compound	system	method	remark	result
bare (001) face of GaAs with the β-type centered (4×4) reconstruction	reaction Sb(CH3)3(g) → Sb(CH3)2* + CH3* (dissociative adsorption) at the two atoms of one dimer (bare As and bare As), site: central dimer of a block, cell area: 1.28 nm²	r2SCAN+rVV10	not checked against measurements	reactant adsorption energy (negative if bound) -0.51 eV; reaction energy at the most stable site found, from separated reactants to product -0.82 eV
zinc-blende SiGe	Se_{Si} defect, an ordered alloy, charge +1, spin 1/2, about Td symmetry, nucleus: Ge with 4 Si at 2.40 Å, 3.78 Å from the atom with the most spin, mean of 12 alike	PBEsol on HSE06 geometries	the isotropic part lacks core polarization	⁷³Ge isotropic HF parameter a -6.80 MHz; ⁷³Ge axial hyperfine parameter b (defined by A∥ = a + 2b) -0.26 MHz
F-43m AlSb host with silicon incorporated at 1.56% of the antimony lattice positions (2.7×10²⁰ cm⁻³)	neutral dopants in a periodic supercell, lattice constants fixed at the undoped r2SCAN+rVV10 values, without SOC	TASK on r2SCAN geometries	not checked against measurements	carrier group velocity at the Fermi surface divided by that of the pristine host band, corrected for the array's zone folding 0.99; unfolded spectral weight at the Fermi wave vector k_F 98 %; Si band character at E_F 1.7 %; projected weight of the undoped band on the atom to be replaced, at the Fermi surface 1.4 %
ZrSiO4 glass	reaction Zr-O + NH3 → Zr-NH2 + H-O of one molecule with one Zr-O bond, for one 1.98 Å Zr–O bond chosen for its low-energy transition state, attacked Zr coordinated by 6 O, leaving O by 2 Zr, Zr–O–Zr angle 103°	rev-vdW-DF2 on r2SCAN+rVV10 geometries	not checked against measurements; a learned potential made the glass; other bonds change too; the search is unsure in glasses with a metal	insertion energy of the intact molecule from the gas phase to a site beside the bond in the empty glass -1.05 eV
fluorinated monoclinic ZrO2(-111), with 18.0 F per nm²	reaction Zr* + F* + SiCl4(g) → ZrCl* + SiFCl3(g) at a top Zr atom (originally bonded to 6 F; already out on the surface, 6.4 Å from its lattice site), in a rebuilt form of the surface, 1.33 nm² cell	rev-vdW-DF2//r2SCAN+rVV10	not checked against measurements; the surface has many rebuilt forms, and lower ones may exist; the surface is metastable, as it has a lower form	ligand uptake energy (negative = exothermic) -0.22 eV
dissociation of adsorbed CHOH into adsorbed CH and OH on the (101) surface of θ-CuAl2, Al/Cu-terminated	-	RPBE//rev-vdW-DF2	not checked against measurements	reaction energy for separately adsorbed reactants and products -1.30 eV
AlN(10-10), with one NH2 on each top Al and one H on each top N	band of the N-H stretch of hydrogen-bonded NH bonded to three Al (one mode per cell) at the reacting site before the step N-H* + N-Hf(NH2)3* → (N)2Hf(NH2)2* + NH3 (earlier: HfCl4 binds at N-H and loses Cl as HCl, then NH3 replaces the grafted group's Cl with NH2, releasing HCl (three times)), 0.9 nm² cell	DFT-PBEsol	not checked against measurements; another conformer than in r2SCAN+rVV10; rough, from few k-points	IR intensity per cell summed over both in-plane directions 650 km/mol
bare α-Al2O3(1-102)	Cl atom (bonded to Si, and to Al of the surface) of intact adsorbed SiMe3Cl, coverage 0.82 per nm²	r2SCAN on r2SCAN+rVV10 geometries	at best metastable, as a reacted form is lower	ground-state q_Bader(Cl) -0.80 e; Bader charge of Cl with the core hole (hole charge included) -0.04 e; adsorbate's uptake of Bader electrons in response to core ionisation (overstates the charge transfer) 0.10